{"compound": "tetragonal Zr8RhPd3", "space_group": "#123", "system": "Pt-for-Pd substitution (PtPd) (site 2 of 2), sublattice concentration 1/12", "method": "r2SCAN meta-GGA", "density of states within about 0.4 eV of the Fermi level [states/eV per atom]": 0.704}
{"compound": "tetragonal AgPbSeF", "space_group": "#129", "system": "(1 0 0)-oriented surface, 6.1 Å slab", "method": "HSE06 hybrid DFT", "computed smallest direct gap [eV]": 1.170}
{"compound": "4Hb-TaSe2", "space_group": "P63/mmc", "system": "V substituting for Ta (site 2 of 2), 25% V", "method": "DFT-LDA", "density of states within about 0.4 eV of the Fermi level [states/eV per atom]": 0.561, "largest spin moment on one atom [μB]": 0.655}
{"compound": "orthorhombic LuGaO3", "method": "r2SCAN meta-GGA", "formation energy [eV/atom]": -2.97}
{"compound": "tetragonal PdCuGa", "space_group": "#107", "system": "(1 0 0)-oriented surface, 6.2 Å slab", "method": "r2SCAN meta-GGA", "surface energy [J/m2]": 1.39}
{"compound": "monoclinic VTaO4", "space_group": "#14", "system": "(0 0 1)-oriented surface, 5.0 Å slab", "method": "HSE06 hybrid DFT", "largest spin moment on one atom [μB]": 1.583}
{"compound": "trigonal Hf8Ga2C3N3", "space_group": "#164", "system": "neutral H interstitial (H_{i}), supercell size: 48 atoms, reference: pure elements", "method": "DFT (PBEsol)", "formation energy [eV]": -0.19}
{"compound": "MnCl2Br2", "space_group": "P-1", "system": "Re substituting for Mn, 1 in 6", "method": "DFT-LDA", "net spin moment of the cell [μB]": 18, "largest spin moment on one atom [μB]": 2.921}
{"compound": "HfNbCN", "space_group": "P3m1", "system": "neutral Hf vacancy (next to 6 N), 32-atom cell, from the pure elements", "method": "MACE-MPA-0 (machine-learned potential)", "formation energy [eV]": 3.01}
{"compound": "triclinic FeCo3Ni2", "space_group": "#2", "method": "r2SCAN meta-GGA", "density of states within about 0.4 eV of the Fermi level [states/eV per atom]": 0.810, "spin polarisation near the Fermi level [%]": -66.65, "largest spin moment on one atom [μB]": 3.036}
{"compound": "trigonal YPd2ZnGa2", "space_group": "#164", "system": "(11-20)-oriented surface, 8.5 Å slab", "method": "r2SCAN meta-GGA", "remark": "doubtful", "density of states within about 0.2 eV of the Fermi level [states/eV per atom]": 0.444}
{"compound": "orthorhombic Mg2LaY2", "space_group": "#63", "system": "(0 0 1)-oriented surface, 5.5 Å slab", "method": "r2SCAN+SOC", "computed band gap [eV]": 0.00}